Calculated properties

| Compound | Symmetry | Case | Functional | Remark | Result |
|---|---|---|---|---|---|
| rutile TiO2 | P42/mnm | F_O, charge 0, spin 1/2, about Cs symmetry, nucleus: F with 3 Ti at 2.08 to 2.14 Å, part of the defect, 2.08 Å from the atom with the most spin | DD-PBE0 on HSE06 geometries | - | isotropic ¹⁹F hyperfine coupling a -4.02 MHz; axial ¹⁹F hyperfine coupling b (A∥ = a + 2b) 12.9 MHz; net spin on the atom (in its Voronoi cell) 0.015 electrons |
| *SiHOH → *SiOH + *H on t-MoSi2(112) (tetragonal phase, Si-terminated) | - | - | rev-vdW-DF2 | not checked against measurements; the surface itself rearranges | reaction energy (each species adsorbed separately) -0.15 eV |
| porous organosilica glass (SiCOH) with Me/Si = 2/3 (simulation cell: Si27C18O45H54) | - | one Kr atom, at the minimum-energy site of one simulation cell, centre 2.85 Å from the closest atom of the guest-free glass, closest contact Kr···H = 3.07 Å | rev-vdW-DF2 on r²SCAN+rVV10 geometries | not checked against measurements; the glass is a bond-switching model | solution energy (from the free gas, negative if bound) -0.25 eV |
| Ti-doped wurtzite Zn0.67Mg0.33O with Ti on 2.08% of cation sites and charge-compensating vacancies on 2.08% of cation sites | - | fully relaxed, single Zn30Mg16TiO48 SQS, single domain | r²SCAN | the same calculation in r2SCAN+rVV10 missed its lab check | piezoelectric constant d33 16.3 pm/V; piezoelectric constant d31 -7.0 pm/V; piezoelectric constant d15 -9.8 pm/V; piezoelectric constant d33,f of a clamped film (along c) 8.32 pm/V |
| wurtzite AlN co-doped with Mg (4.17% of cation sites) and Si (4.17% of cation sites) | - | σ = 0, Al44Mg2Si2N48 SQS (one configuration), homogeneous P reversal, wurtzite → h-BN-like → inverted wurtzite | r²SCAN+rVV10 | not checked against measurements | switching barrier 231.6 meV per formula unit; energy of the reversed state relative to the start, with the dopants left in place 0.9 meV per formula unit; spontaneous polarization (half the charge switched along c) 135.0 μC/cm² |
| zinc-blende GaAs | F-43m | C on As's site next to a vacancy of As, charge 0 | r²SCAN | such values missed their lab check, which had only other elements; one k-point can split like atoms by about 0.3 eV | initial-state Ga 2p binding-energy shift from the perfect crystal (one atom 1.6 Å from the defect's centre) 0.41 eV; initial-state Ga 2p binding-energy shift from the perfect crystal (one atom 2.8 Å from the defect's centre) -0.10 eV; initial-state Ga 2p binding-energy shift from the perfect crystal (one atom 2.9 Å from the defect's centre) 0.01 eV; initial-state Ga 2p binding-energy shift from the perfect crystal (one atom 3.0 Å from the defect's centre) 0.41 eV; initial-state Ga 2p binding-energy shift from the perfect crystal (one atom 3.5 Å from the defect's centre) 0.63 eV; initial-state Ga 2p binding-energy shift from the perfect crystal (one atom 3.9 Å from the defect's centre, the lower in value of 2 sorts there) -0.06 eV |
| Ta-substituted In2O3 (Ia-3, 6.25% of the In sublattice, dopant concentration 1.9×10²¹ cm⁻³) | - | periodic supercell, dopant charge state q = 0, site next to 6 O, undoped r2SCAN cell parameters, site point group 2, SOC not included | HSE06 on r²SCAN geometries | not checked against measurements; another form is close in energy, and other methods may prefer it | shift of the valence band edge on doping (aligned at the host's cores) -0.190 eV; spectral weight kept by the valence band edge 84 %; share of the valence band edge on Ta 0.2 %; shift of the conduction band edge on doping (aligned at the host's cores) -0.294 eV; spectral weight kept by the conduction band edge 98 %; share of the conduction band edge on Ta 1.4 % |
| glassy Ga2O3 | - | O atom (bonded to 3 Ga at 1.84 to 1.99 Å), undefected host, quenched structure no. 4 | LAK on r²SCAN geometries | such values missed their lab check; a learned potential made the glass | quadrupole coupling C_Q of ¹⁷O 4.94 MHz |
| ZrO2 | Pca21 | Si on O's site, on the 4a site with 3 Zr + 1 O neighbours at a mean 2.23 Å | DD-RSH-CAM | - | distance from the Si atom to its nearest neighbour, O (charge +4) 1.68 Å; displacement of the Si atom from the lattice site (charge +4) 1.76 Å; distance from the Si atom to its nearest neighbour, O (charge +2) 1.70 Å; displacement of the Si atom from the lattice site (charge +2) 1.20 Å; distance from the Si atom to its nearest neighbour, O (charge 0) 1.76 Å; displacement of the Si atom from the lattice site (charge 0) 0.95 Å |
| a 6-atom W cluster on Rh(111) | - | lowest form found, unreacted with the surface | GGA-PBEsol | the same calculation in r2SCAN+rVV10 missed its lab check; a larger cell may hold a lower, longer shape; rests on an intact structure that is metastable against reacting with the surface | energy to detach one atom as an isolated adatom 0.76 eV |
| diamond cubic Si | Fd-3m | O_i–v_Si pair, charge +1, spin 1/2, about C2v symmetry, nucleus: Si with 4 Si at 2.33 to 2.38 Å, 2.33 Å from the atom with the most spin, mean of 2 alike | HSE | - | net spin on the atom (in its Voronoi cell) 0.002 electrons; net s spin on the atom (in its PAW sphere) -0.001 electrons; net p spin on the atom (in its PAW sphere) -0.006 electrons; net d spin on the atom (in its PAW sphere) 0.003 electrons |
| WCl6 over a complete fcc-hollow H adlayer on Ru(0001) | - | coverage 0.99 × 10¹⁴ cm⁻², molecular state | rev-vdW-DF2 | not checked against measurements | adsorption energy (negative if bound) -0.66 eV |
| ZrF4 + N2H4 → Zr(NH2NH)F3 + HF (gas-phase protonolysis) | - | - | ωB97X-D3(BJ) | - | activation entropy at 298 K and 1 bar (from separated reactants, singlet path) -148.4 J/(mol K); zero-point contribution to the activation enthalpy (from separated reactants, singlet path) 0.8 kJ/mol |
| amorphous SiO2 surface with 4.1 OH groups per nm² | - | band of the Si-O stretch of OH bonded to Si (mixed with the motion of the slab's own bonds; bend of OH bonded to Si; the higher in wavenumber of 2 such; one mode per cell) at the reacting site after the step O-H* + O-SiH3* → (O)2SiH2* + H2 (earlier: SiH3(NiPr2) binds at O-H and loses NiPr2 as HNiPr2), computational cell 1.5 nm² in area | r²SCAN+rVV10 | such values missed their lab check in r2SCAN+rVV10; one small patch, and a learned potential made the glass; the product may have lower forms | harmonic wavenumber 1010 cm-1; harmonic wavenumber with D in place of H 974 cm-1 |
| SnO2 (rutile) | - | stress-free, space group P42/mnm, the ideal rutile cell's axes a ≤ b | GGA-PBEsol | the same calculation in r2SCAN+rVV10 missed its lab check | soft-mode frequency along a 220 cm-1; soft-mode frequency along b 220 cm-1; soft-mode frequency along c 447 cm-1 |
| Nb2N | P-31m | Cu migration by the vacancy mechanism, on Nb's site, paired with a vacancy of Nb | optB86b-vdW on r²SCAN geometries | the same calculation in r2SCAN missed its lab check | activation energy of diffusion at a fixed vacancy concentration 2.58 eV |
| pair of neutral Cl and Mn atoms in vacuum | - | collision treated classically, repulsive wall only, lowest state found, as a function of relative translational energy | scalar-relativistic LDA | not checked against measurements | momentum-transfer cross section (at 100 eV) 3.00 Å²; momentum-transfer cross section (at 300 eV) 1.80 Å²; momentum-transfer cross section (at 1000 eV) 0.917 Å²; momentum-transfer cross section (at 3000 eV) 0.426 Å² |
| gaseous IrBr | - | name: iridium monobromide | ωB97M-V//ωB97X-D3(BJ) | not checked against measurements; includes a large, rough spin-orbit shift; a ground state's spin is unsure | adiabatic electron affinity 1.83 eV; anion vertical detachment energy 1.97 eV |
| aqueous [Ru(C2H4NO2)(H2O)4]²⁺ ion | - | octahedral, doublet, ligand bound by 1 O on N and 1 carbonyl O, protonated at amide N; ligand, in any protonation state: acetohydroxamate | B3LYP-D4/C-PCM with 12 explicit outer waters | - | mean bond length from Ru to the ligand's O on N 1.947 Å; mean bond length from Ru to the ligand's carbonyl O 2.058 Å; mean bond length from Ru to water 2.081 Å; number of hydrogen bonds donated to the outer waters 9; number of hydrogen bonds accepted from the outer waters 3 |
| reaction Ni(dmap)* → Ni(CH3N(CH3)CH2C(CH3)O)* + H* on Ni(111) | - | dmap: 1-dimethylamino-2-propoxide | r²SCAN+rVV10//rev-vdW-DF2 | this method puts whole depositions too far uphill | reaction energy (each species adsorbed separately) 0.34 eV |
| non-crystalline In–Ga–Zn oxide with [In]:[Ga]:[Zn] = 1:4:1 | - | O atom (neighbours Ga at 1.94 Å (which has 5 O), Ga at 2.00 Å (4 O), Zn at 2.02 Å (5 O), Zn at 2.06 Å (5 O); 2.85 Å from the defect) at an O vacancy (charge +1; the missing O was bonded to 3 Ga; nearest metals Ga at 1.8 Å, Ga at 2.0 Å, Ga at 2.2 Å, Ga at 3.1 Å and Zn at 3.1 Å) | r²SCAN | a learned potential made the glass; it may ionize in a larger cell; this form is never the stable one in HSE06 | net s spin on the atom (in its PAW sphere) 0.012 electrons; net p spin on the atom (in its PAW sphere) 0.039 electrons |
| gaseous TaCl2⁺ | - | triplet, cation of: tantalum dichloride | ωB97X-D3(BJ) | - | Hirshfeld charge on the Ta atom 0.92 e; Hirshfeld charge on each Cl atom 0.04 e; Hirshfeld spin population on the Ta atom 1.93; Hirshfeld spin population on each Cl atom 0.04 |
| electron-impact cracking of Y(SiH3)3 gas to Y(SiH3)2⁺ + SiH3 + 2e⁻ | - | - | PBE0-D3(BJ)//ωB97X-D3(BJ) | not checked against measurements; a ground state's spin is unsure | thermochemical threshold energy at 0 K 8.58 eV |
| Si3Ge:B (P-4m2, 4.17% of Si sites, [B] = 1.5×10²¹ cm⁻³) | - | ordered alloy, periodic array of neutral dopants, site beside 4 Si, at the undoped r2SCAN lattice, site symmetry -42m, no spin-orbit coupling | r²SCAN | the same calculation in HSE06 missed its lab check; another form is close in energy, and other methods may prefer it | calculated change in the band gap (undoped host with as many holes in jellium) 0.032 eV; optical effective mass (undoped host with as many holes in jellium) 0.376 m_e; unscreened plasma energy (undoped host with as many holes in jellium) 2.35 eV |